Compound & Space group & System & Method & Result \\
\hline
BiVN2F2 & Cmmm & sheared by +6.75% between the [001] and [100] axes & DFT (LDA) & magnetic moment per atom 0.16 Bohr magnetons per atom \\
K2TaSbO6 & Fm-3m & - & PET-OMAD-S (machine-learned potential) & Hill shear modulus 114.8 GPa; Young's modulus (Voigt–Reuss–Hill average) 282.3 GPa; c11 379.6 GPa; c12 70.54 GPa; c44 94.00 GPa; Hill-averaged Poisson ratio 0.229 \\